Simulation summary

Calculations on F adatom on Al-terminated Ni<sub>2</sub>Al<sub>3</sub>(10-11) with r2SCAN+rVV10//rev-vdW-DF2 (remark: the same calculation in rev-vdW-DF2 missed its lab check on binding energies) yield a ΔG<sub>ads</sub> (harmonic approximation, 200 °C, 10 Pa) of -4.88 eV, a ΔG<sub>ads</sub> (harmonic approximation, 300 °C, 10 Pa) of -4.67 eV and a ΔG<sub>ads</sub> (harmonic approximation, 400 °C, 10 Pa) of -4.47 eV.